Calculated properties

Task: estimate the r2SCAN+rVV10+SOC result for Ba₂MgInZn₂Ga₄ (No. 21) (-1.5% (001) biaxial strain).
Answer: energy relative to the unstrained cell 3.579 meV/atom and mean in-plane stress, positive in tension -1.686 GPa

Task: estimate the WC result for RuPb (Pm-3m) (on the lattice of RuSn) (remark: without LO-TO splitting).
Answer: top optical phonon 177 cm⁻¹